Calculated properties

formula; system; functional; remark; mh* (harmonic average over directions) [m₀]
m-hafnia; uniaxially strained by -1.5% along [010]; vdW-DF-cx; doubtful; 2.342